First-principles data

crystal, system, method, remark, result
formation of the SiH₃CH₂CH₂SiH₂⁺/H⁻ ion pair in electron collisions with free (CH₂SiH₃)₂ molecules, "parent molecule: 1,4-disilabutane", ωB97M-V//ωB97X-D3(BJ), not checked against measurements, thermochemical threshold at 0 K 9.32 eV
net ALD reaction RuF₅(g) + 5/2 H₂O(g) → Ru(s) + 5 HF(g) + 5/4 O₂(g), -, RPBE//rev-vdW-DF2, "this method missed its lab check, putting depositions too far uphill", reaction energy without zero-point or thermal corrections 1.74 eV; reaction free energy at 200 °C with each gas at 1 bar -0.02 eV; reaction free energy at 300 °C with each gas at 1 bar -0.35 eV; reaction free energy at 400 °C with each gas at 1 bar -0.69 eV
decomposition of chemisorbed or physisorbed AlI₂ to surface-bound AlI and I on Al/Co-terminated CoAl(110), -, harmonic transition-state theory on rev-vdW-DF2, this method missed its lab check on barriers; a bond is so stretched that an adsorbate may be little more than its pieces, log10 of the forward rate coefficient in s⁻¹ at 200 °C 10.9; log10 of the forward rate coefficient in s⁻¹ at 300 °C 11.2; log10 of the forward rate coefficient in s⁻¹ at 400 °C 11.4
"atomic H adsorbed on chlorinated rutile TiO2(110), with 2.6 terminal Cl and 2.6 bridging Cl per nm²", areal density of adsorbates: 0.87 nm⁻², HSE06-D3//r2SCAN+rVV10, "not checked against measurements; a self-trapped state could be lower; the gap nearly closes, so it's sensitive to the cell and method; depends on the slab's thickness", "energy of adsorption, negative when adsorption is favorable -2.63 eV; adsorption energy with respect to 1/2 H₂(g) -0.36 eV"
Cl substituting for Al at the coincidence interface of NiAl(110) with Si-terminated 3C-SiC(111), "one solute atom per 1.16 nm², matched at 10:14 surface cells, rotated by 10.9°, SiC strained by 1.4% and -0.6%", RPBE, "the same calculation in r2SCAN missed its lab check; an idealized interface, with no sites tried inside the SiC; includes a transfer of charge that parted faces wouldn't have", "Rice-Wang change in cleavage work per impurity atom (negative when embrittling), impurity left on the SiC side of the cleaved interface -2.35 eV"
"W(110), with half a layer of O in threefold hollows (2×1)", "reaction HfCl4 → HfCl3* + Cl* (dissociative adsorption), 1.13 nm² cell", rev-vdW-DF2//r2SCAN+rVV10, not checked against measurements, "binding energy before reaction (negative if bound) -1.76 eV; reaction energy from separated reactants to product -1.88 eV; reaction energy ΔE, separated reactants → product, at the most favorable site found -2.11 eV"
adsorbed CH₃CH₂CH₃ on the Si-terminated (011) facet of IrSi (axes chosen so that b < a < c), -, detailed balance with unit sticking on rev-vdW-DF2, this method missed its lab check on binding energies, log10 of the rate constant for desorption in s⁻¹ at 200 °C 11.7; log10 of the rate constant for desorption in s⁻¹ at 300 °C 12.2; log10 of the rate constant for desorption in s⁻¹ at 400 °C 12.5
bcc Mo(110) surface with one Ru adatom per surface cell, surface area per cell: 112 Å², r²SCAN, not checked against measurements, share of surface-reflected electrons that conserve k∥ 0.71; electron band-switching probability on reflection 0.23